Relaxed structures from a DFT study of these cases:
- an N vacancy with added H near the interface of Al2SiO5 on GaN(0001)
- an N vacancy near the interface of Al2SiO5 on GaN(0001)

They can include metastable forms and reference structures, such as a clean host or a free molecule. Learned potentials proposed many of the starting structures, and made any amorphous part.

A periodic cell (Al30Ga75H5N74O76Si15, charge +2), relaxed in r2SCAN:
275
Lattice="11.4785 0 0 -0.4415 11.47 0 0.5053 -0.5656 23.5528" pbc="T T T"
N 10.436 7.814 0.027
N 7.309 8.628 0.049
N 1.053 10.085 -0.002
N 3.606 0.952 0.062
N 0.493 1.696 0.052
N 8.055 5.599 0.127
N 9.439 10.888 0.054
N 4.966 6.372 0.199
Ga 8.499 0.728 0.519
Ga 5.4 1.5 0.558
Ga 10.692 3.032 0.637
Ga 7.586 3.77 0.618
Ga 5.879 9.833 0.565
Ga 2.844 10.577 0.594
Ga 2.264 2.258 0.673
Ga 4.468 4.574 0.699
Ga 1.428 5.373 0.666
Ga 9.886 6.039 0.652
Ga 3.58 7.606 0.727
Ga 0.772 8.229 0.689
Ga 9.042 9.085 0.697
Ga -0.263 11.372 0.691
Ga 6.761 6.908 0.76
N 8.507 0.699 2.483
N 5.43 1.464 2.51
N 5.876 9.893 2.525
N 2.323 2.234 2.592
N 10.708 3.002 2.573
N 7.619 3.763 2.554
N 4.517 4.526 2.621
N 1.447 5.304 2.609
N 9.851 6.059 2.587
N 0.599 8.347 2.62
N 8.996 9.111 2.615
N 2.792 10.636 2.551
N -0.298 11.394 2.607
N 6.76 6.838 2.664
N 3.647 7.597 2.657
Ga 6.752 0.197 3.184
Ga 3.663 0.948 3.2
Ga 0.557 1.719 3.232
Ga 8.939 2.477 3.188
Ga 5.854 3.245 3.204
Ga 11.161 4.777 3.235
Ga 8.083 5.542 3.233
Ga 4.98 6.314 3.249
Ga 7.206 8.636 3.235
Ga 4.117 9.388 3.233
Ga 1.04 10.131 3.245
Ga 9.4 10.91 3.215
Ga 2.759 4.013 3.251
Ga 1.897 7.074 3.297
Ga 10.312 7.837 3.25
N 6.753 0.19 5.137
N 8.955 2.472 5.132
N 5.861 3.243 5.145
N 3.657 0.948 5.152
N 0.568 1.71 5.175
N 2.765 4.002 5.186
N 11.17 4.768 5.169
N 8.078 5.536 5.168
N 4.978 6.307 5.183
N 1.896 7.072 5.221
N 10.297 7.84 5.187
N 7.192 8.617 5.171
N 4.108 9.375 5.175
N 1.024 10.136 5.186
N 9.401 10.902 5.155
Ga 0.127 -0.074 5.822
Ga 8.519 0.696 5.794
Ga 5.421 1.46 5.784
Ga 2.335 2.215 5.821
Ga 10.718 2.983 5.791
Ga 7.631 3.743 5.779
Ga 4.538 4.521 5.798
Ga 1.452 5.283 5.825
Ga 9.849 6.048 5.791
Ga 6.746 6.821 5.792
Ga 3.67 7.591 5.829
Ga 0.582 8.361 5.841
Ga 8.959 9.117 5.802
Ga 5.865 9.881 5.818
Ga 2.786 10.638 5.834
N 8.531 0.688 7.739
N 5.416 1.459 7.727
N 10.727 2.979 7.736
N 7.634 3.733 7.722
N 4.53 4.518 7.739
N 9.855 6.039 7.722
N 6.736 6.809 7.733
N 8.955 9.103 7.744
N 11.597 -0.086 7.781
N 2.333 2.206 7.783
N 1.458 5.288 7.762
N 3.668 7.583 7.768
N 0.59 8.372 7.785
N 5.857 9.867 7.765
N 2.785 10.624 7.789
Ga 6.755 0.193 8.345
Ga 5.855 3.249 8.348
Ga 8.075 5.534 8.308
Ga 10.292 7.828 8.348
Ga 3.673 0.927 8.408
Ga 0.551 1.699 8.393
Ga 8.967 2.472 8.371
Ga 2.774 4.01 8.387
Ga 11.173 4.761 8.358
Ga 4.971 6.295 8.396
Ga 1.908 7.076 8.4
Ga 7.192 8.586 8.381
Ga 9.386 10.869 8.418
Ga 4.1 9.343 8.456
Ga 1.024 10.154 8.459
N 8.086 5.536 10.232
N 6.758 0.205 10.269
N 8.978 2.478 10.332
N 5.847 3.259 10.288
N 11.183 4.749 10.306
N 4.955 6.272 10.347
N 1.903 7.079 10.34
N 10.311 7.802 10.269
N 7.184 8.562 10.325
N 3.679 0.919 10.377
N 0.535 1.688 10.359
N 2.756 4.012 10.35
N 4.101 9.315 10.425
N 9.355 10.843 10.392
N 1.023 10.186 10.453
Ga 7.625 3.779 10.841
Ga 9.843 6.036 10.83
Ga 8.492 0.692 10.942
Ga 5.458 1.459 10.888
Ga 2.321 2.207 10.859
Ga 1.444 5.311 10.928
Ga 6.737 6.77 10.88
Ga 0.567 8.351 10.902
Ga 5.889 9.877 10.92
Ga 11.529 -0.08 11.033
Ga 10.728 2.997 10.966
Ga 4.531 4.509 10.984
Ga 8.956 9.009 11.013
Ga 3.655 7.524 11.101
Ga 2.834 10.608 11.129
H 9.165 8.686 12.502
O 6.142 10.283 12.641
O 2.309 2.025 12.728
O 7.596 3.783 12.695
O 9.768 5.638 12.669
O 6.812 6.357 12.666
O 0.591 8.415 12.714
O 8.424 1.015 12.818
O 5.549 1.728 12.762
O 4.227 4.138 12.827
O 1.161 5.491 12.825
O 11.148 0.323 12.899
O 11.152 3.135 12.881
O 3.561 7.084 12.883
O 3.24 10.571 12.947
Al 7.196 2.197 13.39
Al 11.126 4.827 13.44
Al 0.67 1.741 13.486
Al 3.961 2.149 13.482
Al 8.176 5.398 13.474
Al 2.289 6.441 13.818
Al 9.579 0.142 13.87
Si 6.581 10.009 14.127
O 8.3 9.989 14.088
Si 0.636 8.738 14.245
Al 6.35 7.034 14.255
Si 4.377 4.652 14.379
Si 2.849 10.813 14.476
O 8.12 7.017 14.58
O 1.343 10.139 14.619
O 5.974 8.628 14.673
O 3.541 0.944 14.758
O 8.654 4.535 14.921
O 5.488 5.652 14.853
Al 8.926 8.511 14.946
O 4.414 3.122 14.959
O 2.887 5.14 14.977
O 1.449 7.488 14.989
O 10.699 8.328 14.992
O 0.914 1.614 15.13
O 7.354 2.277 15.062
O 6.645 -0.355 15.206
O 11.098 5.311 15.191
O 9.801 0.656 15.474
O 3.597 10.322 15.906
Si 9.682 4.884 16.038
Al 11.48 6.888 16.184
Al 3.923 2.082 16.362
Si 6.817 2.413 16.515
O 8.685 9.085 16.535
Al 1.144 1.217 16.75
O 5.508 1.403 16.743
Al 2.329 4.569 16.675
Al 5.274 10.993 16.653
O 9.653 6.295 16.929
O 9.907 3.626 17.019
O 6.489 3.887 17.027
Al 9.415 0.992 17.053
O 1.274 3.208 17.088
O 1.408 5.997 17.116
O 0.749 10.848 17.064
O 2.837 1.088 17.33
O 3.777 3.734 17.34
O 3.847 7.303 17.307
O 0.267 8.095 17.51
Al 2.728 10.787 17.476
O 7.845 1.637 17.584
O 6.614 6.807 17.687
Al 2.166 7.486 17.844
O 6.54 10.036 17.792
Si 8.127 9.584 17.91
O 11.068 1.397 18.003
Al 11.297 3.238 17.957
Si 0.505 9.6 18.067
Al 8.331 6.745 18.198
Si 5.162 7.185 18.225
O 4.311 10.895 18.244
O 9.316 -0.407 18.279
Al 5.283 4.005 18.276
O 2.129 9.293 18.341
O 8.384 8.369 18.945
O 4.736 5.678 19.058
Al 10.656 0.105 19.343
O 8.642 5.376 19.298
Al 5.466 10.127 19.279
O 11.114 10.124 19.28
Al 7.336 1.842 19.405
O 5.932 2.84 19.379
O 11.145 4.13 19.439
O 5.036 8.344 19.374
O 2.23 6.698 19.541
O 8.987 2.63 19.609
Si 9.527 4.178 19.805
O 7.137 0.124 20
H 1.397 6.498 20.11
Si 3.489 5.827 20.158
O 2.99 4.404 20.547
O 10.619 0.963 20.936
O 5.384 10.052 21.129
O 0.391 5.985 21.247
O 2.956 9.05 21.232
O 1.684 -0.364 21.311
O 9.478 7.267 21.343
O 8.072 9.86 21.346
O 7.468 2.081 21.369
O 1.337 2.703 21.357
O 9.859 3.931 21.445
O 6.225 4.454 21.41
O 4.096 6.61 21.425
O 6.412 7.462 21.402
O 0.343 8.576 21.35
O 4.596 2.237 21.528
Al 9.283 2.179 21.548
Al 11.7 4.225 21.534
Al 4.605 8.46 21.474
Si 6.79 10.816 21.507
Al 3.103 3.128 21.697
Al 8.009 8.13 21.679
Al 0.801 1.044 21.761
Si 6.072 2.888 21.758
Si 11.002 7.264 21.819
Si 1.567 9.578 21.769
Al 5.716 5.976 21.946
H 4.111 0.424 22.593
H 9.931 10.255 22.588
H 8.581 5.065 22.662
N 7.208 -0.312 23.269
N 9.435 1.959 23.433
N 6.283 2.76 23.542
N 3.206 3.515 23.541
N 11.698 4.235 23.484
N 4.632 8.715 23.474

A periodic cell (Al30Ga75H5N74O76Si15), relaxed in r2SCAN:
275
Lattice="11.4785 0 0 -0.4415 11.47 0 0.5053 -0.5656 23.5528" pbc="T T T"
N 3.6 0.904 0.013
N 0.493 1.661 0.018
N 11.241 4.793 0.001
N 4.987 6.245 0.001
N 9.389 10.842 0.042
N 2.716 3.934 0.137
N 8.098 5.532 0.102
N 7.223 8.584 0.067
Ga 0.801 8.116 0.304
Ga 8.476 0.692 0.503
Ga 5.394 1.49 0.473
Ga 7.597 3.716 0.556
Ga 4.518 4.495 0.603
Ga 9.884 6.003 0.635
Ga 6.702 6.796 0.641
Ga 5.817 9.787 0.597
Ga 2.804 10.526 0.606
Ga 2.253 2.175 0.684
Ga 10.739 3.013 0.66
Ga 3.605 7.405 0.674
Ga 8.97 9.041 0.685
Ga -0.311 11.345 0.667
Ga 1.542 5.38 0.753
N 8.488 0.66 2.475
N 5.412 1.433 2.456
N 7.613 3.713 2.516
N 0.607 8.281 2.466
N 5.86 9.86 2.545
N 2.312 2.159 2.612
N 10.715 2.954 2.595
N 4.535 4.468 2.573
N 9.848 6.015 2.579
N 6.744 6.783 2.598
N 3.67 7.536 2.64
N 8.977 9.066 2.603
N 2.776 10.592 2.553
N -0.324 11.351 2.591
N 1.447 5.235 2.693
Ga 6.73 0.171 3.164
Ga 3.659 0.897 3.193
Ga 0.551 1.662 3.245
Ga 8.932 2.44 3.169
Ga 5.854 3.202 3.178
Ga 2.778 3.952 3.232
Ga 11.156 4.737 3.244
Ga 8.07 5.506 3.189
Ga 4.983 6.251 3.222
Ga 1.891 7.046 3.236
Ga 10.341 7.802 3.185
Ga 7.187 8.569 3.202
Ga 4.098 9.325 3.21
Ga 1.009 10.046 3.176
Ga 9.378 10.865 3.2
N 6.736 0.166 5.127
N 8.941 2.442 5.127
N 5.855 3.206 5.134
N 8.066 5.504 5.147
N 3.65 0.909 5.154
N 0.554 1.67 5.193
N 2.769 3.958 5.186
N 11.152 4.734 5.186
N 4.971 6.262 5.17
N 1.883 7.047 5.194
N 10.293 7.812 5.153
N 7.178 8.577 5.156
N 4.09 9.339 5.167
N 1.002 10.094 5.151
N 9.382 10.87 5.151
Ga 11.592 -0.119 5.816
Ga 8.501 0.668 5.786
Ga 5.408 1.431 5.785
Ga 2.327 2.181 5.82
Ga 10.702 2.951 5.795
Ga 7.619 3.716 5.772
Ga 4.533 4.482 5.796
Ga 1.449 5.252 5.795
Ga 9.835 6.027 5.776
Ga 6.732 6.784 5.78
Ga 3.658 7.549 5.801
Ga 0.571 8.325 5.825
Ga 8.95 9.078 5.783
Ga 5.851 9.851 5.794
Ga 2.76 10.599 5.815
N 8.507 0.673 7.74
N 5.394 1.446 7.733
N 10.707 2.959 7.747
N 7.614 3.718 7.727
N 4.518 4.494 7.745
N 1.448 5.261 7.748
N 9.841 6.03 7.723
N 6.72 6.788 7.73
N 8.944 9.082 7.743
N 11.576 -0.113 7.789
N 2.315 2.185 7.789
N 3.658 7.551 7.751
N 0.577 8.347 7.783
N 5.84 9.858 7.75
N 2.754 10.602 7.786
Ga 8.063 5.521 8.314
Ga 6.73 0.184 8.355
Ga 3.652 0.907 8.415
Ga 0.532 1.677 8.397
Ga 8.945 2.457 8.38
Ga 5.835 3.23 8.372
Ga 2.762 3.99 8.395
Ga 11.162 4.748 8.355
Ga 4.956 6.27 8.405
Ga 1.899 7.047 8.39
Ga 10.284 7.815 8.366
Ga 7.17 8.572 8.367
Ga 4.08 9.318 8.428
Ga 9.358 10.855 8.426
Ga 0.998 10.125 8.476
N 8.076 5.54 10.243
N 6.718 0.221 10.281
N 8.951 2.481 10.345
N 5.821 3.253 10.319
N 11.172 4.749 10.311
N 1.902 7.05 10.327
N 10.31 7.809 10.306
N 7.152 8.566 10.309
N 3.645 0.909 10.386
N 0.508 1.681 10.366
N 2.747 3.996 10.366
N 4.944 6.253 10.366
N 4.077 9.297 10.386
N 9.308 10.854 10.41
N 0.982 10.164 10.499
Ga 2.293 2.196 10.888
Ga 7.602 3.785 10.862
Ga 9.834 6.035 10.852
Ga 6.722 6.776 10.892
Ga 0.585 8.315 10.949
Ga 5.851 9.878 10.908
Ga 8.441 0.711 10.988
Ga 5.408 1.457 10.954
Ga 10.703 2.999 10.972
Ga 4.508 4.5 11.043
Ga 1.441 5.295 10.955
Ga 8.916 9.015 11.018
Ga 11.483 -0.073 11.059
Ga 3.646 7.52 11.113
Ga 2.821 10.59 11.118
H 9.038 8.673 12.5
O 6.007 10.343 12.621
O 7.557 3.842 12.709
O 9.786 5.678 12.703
O 6.837 6.432 12.685
O 5.446 1.82 12.815
O 2.232 2.096 12.755
O 0.947 8.177 12.768
O 11.063 0.378 12.914
O 8.33 1.106 12.864
O 11.099 3.161 12.88
O 4.166 4.171 12.916
O 1.192 5.461 12.857
O 3.568 7.1 12.898
O 3.322 10.495 12.887
Al 7.093 2.285 13.446
Al 0.607 1.778 13.504
Al 11.145 4.839 13.468
Al 8.179 5.449 13.5
Al 3.862 2.26 13.614
Al 2.144 6.679 13.785
Al 9.487 0.209 13.922
O 8.131 10.111 14.026
Si 6.444 10.095 14.115
Si 0.545 8.839 14.191
Al 6.353 7.069 14.294
Si 4.283 4.785 14.443
O 1.33 10.232 14.407
Si 2.867 10.828 14.379
O 10.493 8.908 14.511
O 8.128 7.07 14.625
O 3.438 0.928 14.679
O 5.933 8.67 14.657
O 8.691 4.502 14.888
O 5.564 5.618 14.852
Al 8.829 8.666 14.878
O 7.029 2.462 15.12
O 4.083 3.28 15.148
O 2.95 5.533 15.084
O 1.147 7.56 15.094
O 6.464 -0.261 15.178
O 0.742 1.694 15.178
O 11.172 5.242 15.24
O 9.667 0.773 15.514
O 3.539 10.287 15.836
Si 9.738 4.761 16.005
Al 11.547 6.748 16.421
O 8.627 9.303 16.439
Al 0.998 0.752 16.538
Si 6.589 2.44 16.618
Al 5.597 -0.359 16.669
Al 3.533 2.384 16.724
O 10.085 3.354 16.791
O 1.775 3.487 16.85
O 0.727 10.509 16.82
O 5.225 1.515 16.852
Al 2.772 5.023 16.927
O 9.693 6.118 16.933
Al 9.427 1.427 17.055
O 2.613 0.945 17.299
O 6.52 3.854 17.349
O 1.457 6.159 17.364
Al 2.632 10.63 17.378
O 7.679 1.574 17.546
O 11.152 8.102 17.469
Al 0.238 3.21 17.591
O 3.893 6.578 17.665
O 6.72 6.761 17.741
O 11.299 1.379 17.844
O 3.918 3.838 17.809
O 6.514 10.142 17.808
Si 8.135 9.721 17.866
Si 0.374 9.41 17.97
Al 8.44 6.722 18.24
O 2.019 9.047 18.185
O 4.177 10.8 18.222
O 9.328 -0.258 18.303
Al 2.409 7.314 18.365
Si 5.323 6.872 18.511
Al 5.438 4.028 18.697
O 8.442 8.437 18.814
O 11.346 4.081 19.042
Al 10.758 0.193 19.239
O 8.884 5.291 19.244
O 4.931 8.276 19.244
Al 5.386 10.027 19.226
O 11.262 10.243 19.183
O 9.193 2.528 19.272
Al 7.548 1.743 19.429
Si 9.809 4.048 19.591
O 5.336 5.586 19.565
O 6.119 2.762 19.778
O 1.899 6.832 19.93
O 7.033 0.132 20.049
H 0.563 6.285 20.277
O 10.78 0.949 20.892
O 11.36 6.013 21.009
O 5.283 10.003 21.096
O 10.194 3.734 21.227
O 2.866 8.913 21.23
O 1.835 -0.35 21.257
O 7.791 2.119 21.306
O 1.544 2.693 21.307
O 9.271 7.382 21.284
O 0.14 8.717 21.346
O 7.954 9.813 21.328
O 4.715 3.741 21.429
O 6.239 7.447 21.384
Si 6.391 3.171 21.509
O 7.011 4.657 21.473
Al 5.578 5.741 21.525
Si 2.33 6.731 21.528
Si 6.699 10.782 21.497
Al 9.523 2.115 21.606
O 2.11 5.028 21.63
O 3.964 6.682 21.6
Al 4.611 8.395 21.593
Al 0.964 1.064 21.706
Al 0.435 4.276 21.65
Al 7.801 8.114 21.727
Si 10.764 7.391 21.776
Si 1.501 9.585 21.753
Al 3.052 3.557 21.868
H 4.015 0.293 22.548
H 8.504 4.991 22.633
H 9.89 10.212 22.575
N 7.169 -0.355 23.258
N 6.32 2.697 23.339
N 9.505 1.914 23.47
N 10.826 7.223 23.508
N 4.578 8.66 23.536
N 1.519 9.54 23.514

A periodic cell (Al30Ga75H5N74O76Si15), relaxed in r2SCAN:
275
Lattice="11.4785 0 0 -0.4415 11.47 0 0.5053 -0.5656 23.5528" pbc="T T T"
N 3.602 0.93 0.038
N 11.267 4.813 0.005
N 4.972 6.275 0.004
N 0.487 1.677 0.056
N 2.709 3.974 0.142
N 8.098 5.557 0.081
N 7.24 8.609 0.058
N 9.4 10.868 0.051
Ga 0.82 8.111 0.299
Ga 8.483 0.726 0.497
Ga 5.399 1.507 0.509
Ga 7.593 3.738 0.553
Ga 4.524 4.508 0.617
Ga 9.902 6.029 0.622
Ga 6.708 6.819 0.635
Ga 5.831 9.814 0.592
Ga 2.817 10.565 0.625
Ga 2.257 2.203 0.704
Ga 10.729 3.045 0.656
Ga 3.585 7.428 0.676
Ga 8.989 9.062 0.692
Ga -0.307 11.365 0.697
Ga 1.544 5.388 0.771
N 8.494 0.679 2.474
N 5.417 1.441 2.486
N 7.621 3.734 2.519
N 0.617 8.298 2.473
N 5.867 9.874 2.541
N 2.317 2.179 2.627
N 10.714 2.972 2.597
N 4.536 4.489 2.583
N 9.851 6.032 2.573
N 6.749 6.798 2.589
N 3.676 7.557 2.644
N 8.981 9.084 2.61
N 2.781 10.61 2.564
N -0.316 11.362 2.61
N 1.451 5.254 2.706
Ga 6.74 0.182 3.17
Ga 3.663 0.914 3.208
Ga 0.551 1.683 3.249
Ga 8.935 2.459 3.171
Ga 5.861 3.22 3.178
Ga 2.782 3.972 3.244
Ga 11.156 4.755 3.243
Ga 8.077 5.522 3.187
Ga 4.988 6.271 3.222
Ga 1.897 7.065 3.244
Ga 10.348 7.816 3.181
Ga 7.192 8.582 3.199
Ga 4.107 9.341 3.214
Ga 1.017 10.056 3.188
Ga 9.379 10.881 3.205
N 6.743 0.173 5.131
N 8.945 2.452 5.13
N 5.86 3.218 5.136
N 8.071 5.516 5.146
N 3.653 0.919 5.165
N 0.558 1.682 5.196
N 2.774 3.969 5.194
N 11.156 4.745 5.186
N 4.978 6.274 5.17
N 1.889 7.057 5.2
N 10.299 7.822 5.152
N 7.182 8.586 5.154
N 4.097 9.35 5.17
N 1.008 10.104 5.159
N 9.387 10.88 5.155
Ga 11.598 -0.109 5.816
Ga 8.507 0.678 5.788
Ga 5.415 1.442 5.783
Ga 2.33 2.192 5.824
Ga 10.706 2.963 5.794
Ga 7.624 3.728 5.77
Ga 4.539 4.494 5.796
Ga 1.452 5.263 5.797
Ga 9.84 6.038 5.775
Ga 6.738 6.794 5.78
Ga 3.664 7.559 5.803
Ga 0.576 8.334 5.827
Ga 8.955 9.086 5.78
Ga 5.858 9.859 5.795
Ga 2.767 10.607 5.82
N 8.514 0.677 7.74
N 5.399 1.451 7.731
N 10.712 2.965 7.746
N 7.619 3.724 7.726
N 4.523 4.5 7.745
N 9.846 6.034 7.722
N 6.725 6.792 7.73
N 8.949 9.085 7.741
N 5.847 9.861 7.75
N 11.583 -0.109 7.789
N 2.319 2.19 7.792
N 1.452 5.266 7.75
N 3.663 7.555 7.751
N 0.583 8.35 7.785
N 2.76 10.605 7.789
Ga 6.735 0.187 8.348
Ga 8.069 5.526 8.312
Ga 3.657 0.911 8.412
Ga 0.536 1.682 8.394
Ga 8.95 2.462 8.375
Ga 5.841 3.235 8.368
Ga 2.767 3.995 8.394
Ga 11.166 4.753 8.354
Ga 4.962 6.274 8.404
Ga 1.905 7.05 8.39
Ga 10.289 7.817 8.365
Ga 7.176 8.575 8.365
Ga 4.087 9.319 8.426
Ga 9.365 10.857 8.42
Ga 1.004 10.128 8.473
N 8.082 5.54 10.241
N 6.723 0.219 10.273
N 8.956 2.481 10.337
N 5.825 3.253 10.315
N 11.175 4.748 10.31
N 1.908 7.046 10.328
N 10.317 7.805 10.305
N 7.159 8.564 10.308
N 3.65 0.907 10.383
N 0.512 1.68 10.362
N 2.752 3.996 10.365
N 4.949 6.252 10.364
N 4.083 9.292 10.383
N 9.317 10.85 10.404
N 0.989 10.16 10.495
Ga 5.413 1.456 10.944
Ga 2.298 2.195 10.881
Ga 7.607 3.785 10.854
Ga 9.839 6.032 10.854
Ga 6.727 6.774 10.887
Ga 0.592 8.311 10.945
Ga 5.857 9.877 10.9
Ga 11.493 -0.076 11.049
Ga 8.448 0.708 10.968
Ga 10.707 2.997 10.968
Ga 4.512 4.499 11.04
Ga 1.443 5.291 10.954
Ga 8.923 9.012 11.012
Ga 3.652 7.517 11.113
Ga 2.827 10.586 11.11
H 9.047 8.659 12.493
O 6.009 10.345 12.612
O 2.236 2.088 12.746
O 7.566 3.831 12.702
O 9.787 5.67 12.705
O 6.838 6.416 12.679
O 8.344 1.09 12.841
O 5.454 1.81 12.806
O 0.954 8.158 12.764
O 11.081 0.365 12.903
O 11.095 3.151 12.878
O 4.168 4.159 12.912
O 1.188 5.445 12.86
O 3.571 7.081 12.897
O 3.323 10.466 12.878
Al 7.107 2.266 13.422
Al 0.612 1.773 13.497
Al 11.14 4.826 13.474
Al 8.179 5.435 13.499
Al 3.865 2.243 13.602
Al 2.143 6.664 13.777
Al 9.501 0.185 13.889
O 8.136 10.094 14.01
Si 6.449 10.084 14.101
Si 0.55 8.819 14.186
Al 6.348 7.055 14.281
Si 4.281 4.769 14.439
O 1.34 10.204 14.411
Si 2.874 10.807 14.369
O 10.495 8.888 14.498
O 8.123 7.053 14.622
O 5.933 8.659 14.638
O 3.447 0.907 14.66
O 5.556 5.611 14.847
O 8.688 4.492 14.891
Al 8.83 8.648 14.862
O 7.081 2.413 15.096
O 4.088 3.259 15.138
O 2.941 5.508 15.082
O 1.148 7.537 15.09
O 6.478 -0.275 15.169
O 0.758 1.718 15.171
O 11.156 5.235 15.252
O 9.704 0.742 15.477
O 3.552 10.28 15.829
Si 9.722 4.748 16.022
Al 11.532 6.735 16.413
O 8.62 9.273 16.427
Al 1.026 0.809 16.548
Si 6.636 2.45 16.59
Al 5.611 -0.374 16.656
Al 3.598 2.381 16.731
O 5.277 1.515 16.846
O 10.069 3.344 16.816
O 0.725 10.561 16.812
O 1.751 3.481 16.906
Al 2.755 4.999 16.914
Al 9.458 1.389 17.009
O 9.677 6.101 16.96
O 6.547 3.898 17.245
O 2.65 0.964 17.293
O 1.441 6.139 17.37
O 11.155 8.123 17.414
Al 2.644 10.647 17.36
O 7.741 1.616 17.537
Al 11.69 3.226 17.645
O 3.899 6.619 17.636
O 3.957 3.87 17.758
O 6.692 6.745 17.808
Si 8.133 9.713 17.847
O 6.514 10.134 17.782
O 11.289 1.386 17.858
Si 0.368 9.431 17.928
O 2.015 9.064 18.129
O 4.186 10.803 18.213
O 9.336 -0.268 18.269
Al 8.424 6.723 18.262
Al 2.395 7.322 18.282
Si 5.281 6.898 18.549
Al 5.5 4.088 18.625
O 8.434 8.443 18.816
O 11.303 4.095 19.084
Al 10.746 0.174 19.247
Al 5.412 10.073 19.234
O 11.259 10.228 19.167
O 8.829 5.3 19.289
O 4.931 8.311 19.293
Al 7.529 1.742 19.401
O 9.165 2.54 19.43
O 5.254 5.594 19.6
O 6.191 2.838 19.66
Si 9.78 4.083 19.654
O 2.134 7.118 19.949
O 7.022 0.103 19.992
H 2.589 8.45 20.4
O 10.704 0.926 20.898
O 2.86 9.146 21.107
O 5.3 10.03 21.121
O 11.574 6.024 21.208
O 1.73 -0.313 21.279
O 7.672 2.011 21.343
O 1.43 2.666 21.325
O 10.148 3.793 21.283
O 9.316 7.353 21.278
O 7.982 9.855 21.323
O 4.588 2.817 21.417
O 6.283 7.498 21.387
O 0.142 8.72 21.363
Al 9.445 2.145 21.545
Si 6.247 2.999 21.517
O 6.712 4.542 21.502
O 2.247 4.899 21.469
Si 2.234 6.56 21.498
Si 6.716 10.818 21.498
Al 0.44 4.308 21.632
Al 5.581 5.871 21.562
Al 4.648 8.427 21.618
O 3.927 6.75 21.65
Al 7.872 8.149 21.719
Al 0.848 1.073 21.753
Si 10.821 7.33 21.779
Si 1.414 9.649 21.795
Al 3.025 3.351 21.854
H 4.047 0.37 22.571
H 8.557 5.013 22.613
H 9.906 10.234 22.584
N 7.175 -0.34 23.265
N 9.498 1.944 23.436
N 6.328 2.702 23.415
N 10.839 7.261 23.535
N 4.574 8.694 23.533
N 1.542 9.558 23.522
